Calculated properties

According to DFT-r2SCAN, GdIrSn (space group P$\bar{6}$2m, no. 189) has a ρ of 12.09 g/cm3, a signed distance to the hull of all other phases (positive above) of -52 meV atom⁻¹, an E$_{coh}$ per atom of 5.67 eV atom⁻¹ and a DOS at E$_{F}$ of 0.54 per eV per atom.
At the DFT-PBEsol level, Cu3Au-type Pt$_{3}$Zn shows a ρ of 18.58 g/cm3 and a DOS at E$_{F}$ of 0.90 per eV per atom.
According to r2SCAN+rVV10, PtBiSb (space group Pca2$_{1}$, no. 29) has a ρ of 12.10 g/cm3, a signed distance to the hull of all other phases (positive above) of 11 meV atom⁻¹, an E$_{coh}$ per atom of 4.21 eV atom⁻¹ and a DOS at E$_{F}$ of 0.18 per eV per atom.
According to DFT-r2SCAN, MgAl2O4 spinel (space group Fd-3m) has a ρ of 3.58 g/cm3, a signed distance to the hull of all other phases (positive above) of -41 meV atom⁻¹ and an E$_{coh}$ per atom of 6.15 eV atom⁻¹. In the lab, it shows a density of 3.55 g/cm³ (spinel, specific gravity of mineral) and a cohesive energy of 6.101 eV per atom.
According to DFT-PBE, ScNi4Pd (space group F-43m) has a ρ of 8.22 g/cm3, a signed distance to the hull of all other phases (positive above) of -4 meV atom⁻¹, an E$_{coh}$ per atom of 4.87 eV atom⁻¹ and a DOS at E$_{F}$ of 1.19 per eV per atom.
According to r2SCAN+rVV10, alpha-GaGeTe has a ρ of 5.40 g/cm3, a signed distance to the hull of all other phases (positive above) of -3 meV atom⁻¹ and an E$_{coh}$ per atom of 3.48 eV atom⁻¹. In experiments on it, the density is 5.3 g/cm³ (rhombohedral, directly measured, below X-ray density).
According to DFT-r2SCAN, stillwellite-type BaBAsO$_{5}$ has a ρ of 4.57 g/cm3, a signed distance to the hull of all other phases (positive above) of -22 meV atom⁻¹ and an E$_{coh}$ per atom of 5.56 eV atom⁻¹.
According to DFT-PBE, CeB$_{2}$ (space group P6/mmm, no. 191) has a ρ of 7.26 g/cm3, a signed distance to the hull of all other phases (positive above) of 31 meV atom⁻¹, an E$_{coh}$ per atom of 6.12 eV atom⁻¹ and a DOS at E$_{F}$ of 0.72 per eV per atom.